trigonal Nb2C [No. 164], -2.4% uniaxial strain along [0001] | HSE (remark: without LO-TO splitting) | top zone-centre optical mode 647 cm-1
hexagonal NbSi2C3 [No. 186] | MS-PBEl | N(E) within ~0.4 eV of EF 0.314 states/eV per atom
rhombohedral NbBS [No. 166] | rVV10 | ΔEf -0.96 eV/atom
monoclinic Ti2Pd3 [No. 12] | rev-vdW-DF2 (remark: doubtful: it includes the strain energy of another functional's geometry) | ΔEf -0.58 eV/atom
alpha-Sn [No. 227], +6.75% shear strain between [110] and [001] | HSE | calculated band gap 0.00 eV; vs experiment: unstrained Sn (α, Fd-3m): band gap = 0.0 eV (0 K)
cubic Zr6PtAg [No. 200] | TM | N(E) within ~0.2 eV of EF 1.166 states/eV per atom
L12 TaCo3 | GGA-PBEsol | N(E) within ~0.2 eV of EF 0.956 states/eV per atom | average Fermi velocity 2.622 10⁵ m/s
CdSnSe2 [P4/mmm] | MS-PBEl | N(E) within ~0.4 eV of EF 0.174 states/eV per atom | E_mix (ref. CdSe and SnSe, both Fm-3m) 7.864 meV/atom
InAlPAs [P3m1] | GGA-PBEsol | ΔEf -0.32 eV/atom
tetragonal ScPt2Ag [No. 123] | r²SCAN | calculated density 13.40 g cm⁻³ | mean distance to the closest neighbouring atom 2.804 angstrom | a-axis lattice constant 3.404 angstrom | c-axis lattice parameter 5.807 angstrom | mean distance d_avg of the 10 nearest atoms from the Ag site 2.840 angstrom
V6WGe [Pm-3] | HSE | volume 13.5 Å³/atom
trigonal Al2BPAs2 [No. 156], -0.5% biaxial strain in the (0001) plane | DFT-LDA | volume 18.5 Å³/atom